Calculated properties

a-GaZnO (Ga:Zn = 5:1), Ga atom (bonded to 4 O; 3.88 Å from the defect) at an O vacancy holding one H (charge +1; as H on metal; the missing O was bonded to 2 Ga and 1 Zn; nearest metals Ga at 1.6 Å, Zn at 2.3 Å, Ga at 2.8 Å, Ga at 2.8 Å and Ga at 3.2 Å)
functional: HSE06 on r2SCAN geometries
remark: such values missed their lab check; a learned potential made the glass; the sign means little, as η is near 1
C_Q(⁷¹Ga): 12.8 MHz

amorphous In-Ga-Zn oxide (In:Ga:Zn = 1:4:1), Ga atom (bonded to 5 O at 1.84 to 2.08 Å), defect-free, quenched sample 8
functional: r2SCAN
remark: such values missed their lab check; a learned potential made the glass
C_Q(⁷¹Ga): -17.3 MHz
EFG asymmetry parameter η: 0.78

a-InGaO (In:Ga = 1:5), Ga atom (bonded to 4 O at 1.82 to 1.90 Å), sample 3, generated by quenching, no defect introduced
functional: HSE06 on r2SCAN geometries
remark: such values missed their lab check; a learned potential made the glass
C_Q(⁷¹Ga): 11.0 MHz

a-GaZnO (Ga:Zn = 1:1), Ga atom (bonded to 4 O and 1 H; to 4 O without the defect; 1.86 Å from the defect) at an O vacancy with one H 2.4 Å away (charge -1; as H on metal; the missing O was bonded to 1 Ga and 2 Zn; the metals nearest to the vacant site are Ga at 1.4 Å, Zn at 1.6 Å, Zn at 1.7 Å, Ga at 3.3 Å and Ga at 3.4 Å)
functional: HSE06 on r2SCAN geometries
remark: such values missed their lab check; a learned potential made the glass; metals trap two of the electrons
C_Q(⁷¹Ga): -22.8 MHz